Calculated properties

1. BaPt2Zn2 (I4/mmm): HSE06 electronic DOS in a window of about ±0.4 eV centered on the Fermi energy 0.281 states/eV per atom
2. In2Ga2PSb3 (P3m1), (11-20) surface, 4.3 Å film: PBEsol γ_surf 0.40 J m⁻²
3. SrCu2O3 (Cmmm), Li-for-Cu substitution, 1 in 12: PET-OMat-S (machine-learned potential) energy of substitution -2.05 eV
4. Ca8PdAu5Zn2 (Fmm2): r²SCAN ΔH_f -0.69 eV/atom